formula; space group; theory; elastic stiffness coefficient c11 [GPa]; elastic stiffness coefficient c12 [GPa]; elastic stiffness coefficient c13 [GPa]; elastic stiffness coefficient c33 [GPa]; elastic stiffness coefficient c44 [GPa]; maximum zone-centre phonon frequency ω_max of the modelled cell [cm⁻¹]
ClCs₃O; P6₃/mmc, hexagonal; DFT (PBE); 18.29; 6.44; 3.22; 25.65; -3.27; 312.7